| formula | system | theory | remark | result |
|---|---|---|---|---|
| single C atom inserted into amorphous Ti42C17N41 | in one cell, at the highest saddle of the easiest endless path, with nearby atoms N 2.03, Ti 2.05, Ti 2.08, Ti 2.10, Ti 2.21, N 2.27, Ti 2.30 Å away, without zero-point energy | DFT-r2SCAN | not checked against measurements; an unconverged hop may be higher; exchange with the host's own atoms wasn't searched, and may be easier; for H in metallic glasses such barriers are mostly above the measured ones; a learned potential made the glass | permeation activation energy E_perm per atom, with bulk diamond as carbon reference 3.27 eV |
| an extra Br atom in amorphous TiSi | in one cell, at the highest saddle of the easiest endless path, with nearby atoms Ti 2.43, Si 2.53, Ti 2.64, Si 2.68, Ti 2.79, Ti 2.80, Ti 2.82 Å away, without zero-point energy | RPBE on rescaled r2SCAN geometries | not checked against measurements; for H in metallic glasses such barriers are mostly above the measured ones; a learned potential made the glass | permeation activation energy (per atom, referenced to gas-phase Br2) 3.58 eV |
| single He atom inserted into amorphous Ti42Si8N50 | single model, transition state limiting the easiest long-range path, neighbours Ti (1.96 Å), N (2.17 Å), N (2.25 Å), ZPE not included | PBEsol on rescaled r2SCAN geometries | not checked against measurements; a cell of the glass isn't fully settled; the settled glass's own saddles weren't calculated, which makes the barrier unsure; for H in metallic glasses such barriers are mostly above the measured ones; a learned potential made the glass | activation energy for helium permeation per atom, relative to the gas 1.70 eV |
| single B atom inserted into amorphous Ru50Ta50 | averaged over supercells, no ZPE correction | PBEsol on rescaled r2SCAN geometries | not checked against measurements; one hop may have a higher saddle; an unconverged hop may be higher; a learned potential made the glass | activation energy of permeation per atom, relative to α-rhombohedral B 0.64 eV; Ea for diffusion 2.00 eV |
| single Ar atom inserted into amorphous TiSi | averaged over supercells, no ZPE correction | PBEsol on rescaled r2SCAN geometries | not checked against measurements; the chain of hops may not join up in DFT; for H in metallic glasses such barriers are mostly above the measured ones; a learned potential made the glass | activation energy for argon permeation per atom, relative to the gas 7.02 eV |
| single O atom inserted into amorphous Zr41Si11N48 | highest transition state along the easiest infinite diffusion path in a single cell, Zr neighbor distances 2.01/2.04/2.14 Å, no ZPVE | DFT-r2SCAN | not checked against measurements; for H in metallic glasses such barriers are mostly above the measured ones; a learned potential made the glass | permeability activation energy EΦ per atom referenced to ³O2(g) -2.40 eV |
| single F atom inserted into amorphous Ta50N32O18 | highest transition state along the easiest infinite diffusion path in a single cell, Ta neighbor distances 2.00/2.12/2.19 Å, no ZPVE | DFT-r2SCAN | not checked against measurements; a cell of the glass isn't fully settled; the settled glass's own saddles weren't calculated, which makes the barrier unsure; for H in metallic glasses such barriers are mostly above the measured ones; a learned potential made the glass | permeation activation energy (per atom, referenced to gas-phase F2) -1.74 eV; Ea for diffusion 3.13 eV |
| single C atom inserted into amorphous WN | averaged over supercells, no ZPE correction | PBEsol on rescaled r2SCAN geometries | not checked against measurements; a lower path may have been missed; a cell of the glass isn't fully settled; the settled glass's own saddles weren't calculated, which makes the barrier unsure; an unconverged hop may be higher; for H in metallic glasses such barriers are mostly above the measured ones; a learned potential made the glass | permeation activation energy E_perm per atom, with bulk diamond as carbon reference 3.35 eV |
| single B atom inserted into amorphous WN | averaged over supercells, no ZPE correction | PBEsol on rescaled r2SCAN geometries | not checked against measurements; one hop may have a higher saddle; an unconverged hop may be higher; for H in metallic glasses such barriers are mostly above the measured ones; a learned potential made the glass | activation energy of permeation per atom, relative to α-rhombohedral B 1.88 eV |
| single He atom inserted into amorphous WN | in one cell, at the highest saddle of the easiest endless path, with nearby atoms N 1.97, N 2.00, N 2.01, N 2.10, W 2.16, W 2.44, W 2.51, W 2.72 Å away, without zero-point energy | PBEsol on rescaled r2SCAN geometries | not checked against measurements; for H in metallic glasses such barriers are mostly above the measured ones; a learned potential made the glass | activation energy for helium permeation per atom, relative to the gas 2.75 eV; Ea for diffusion 2.23 eV |
| single C atom inserted into amorphous TaC | in one cell, at the highest saddle of the easiest endless path, with nearby atoms Ta 2.03, Ta 2.04, Ta 2.05, C 2.06, Ta 2.15 Å away, without zero-point energy | RPBE on rescaled r2SCAN geometries | not checked against measurements; exchange with the host's own atoms wasn't searched, and may be easier; for H in metallic glasses such barriers are mostly above the measured ones; a learned potential made the glass | permeation activation energy E_perm per atom, with bulk diamond as carbon reference 2.69 eV; Ea for diffusion 2.71 eV |
| an extra O atom in amorphous W50Si20N30 | in one cell, at the highest saddle of the easiest endless path, with nearby atoms Si 1.67, W 2.08, W 2.09, W 2.58 Å away, without zero-point energy | RPBE on rescaled r2SCAN geometries | not checked against measurements; for H in metallic glasses such barriers are mostly above the measured ones; a learned potential made the glass | permeability activation energy EΦ per atom referenced to ³O2(g) -0.12 eV; Ea for diffusion 2.55 eV |
| an extra N atom in amorphous Ti35Si22N43 | mean over cells, without zero-point energy | DFT-r2SCAN | not checked against measurements; exchange with the host's own atoms wasn't searched, and may be easier; for H in metallic glasses such barriers are mostly above the measured ones; a learned potential made the glass | permeation activation energy (per atom, referenced to gas-phase N2) 0.46 eV |
| single B atom inserted into amorphous Ti60Ni40 | in one cell, at the highest saddle of the easiest endless path, with nearby atoms Ni 1.88, Ni 1.93, Ti 2.17, Ti 2.23, Ti 2.25, Ti 2.41 Å away, without zero-point energy | PBEsol on rescaled r2SCAN geometries | not checked against measurements; the chain of hops may not join up in DFT; a learned potential made the glass | activation energy of permeation per atom, relative to α-rhombohedral B 0.37 eV |
| an extra F atom in amorphous Hf41Si11N48 | mean over cells, without zero-point energy | DFT-r2SCAN | not checked against measurements; for H in metallic glasses such barriers are mostly above the measured ones; a learned potential made the glass | permeation activation energy (per atom, referenced to gas-phase F2) -2.63 eV |
| single F atom inserted into amorphous TaC | in one cell, at the highest saddle of the easiest endless path, with nearby atoms Ta 2.13, Ta 2.16, C 2.27, Ta 2.27, C 2.32, Ta 2.34, Ta 2.67 Å away, without zero-point energy | PBEsol on rescaled r2SCAN geometries | not checked against measurements; for H in metallic glasses such barriers are mostly above the measured ones; a learned potential made the glass | permeation activation energy (per atom, referenced to gas-phase F2) -0.75 eV |